formula	space group	system	theory	surface energy [J/m^2]
Ni2NbAl	Fm-3m	(110) surface, no spin	DFT (r2SCAN)	2.09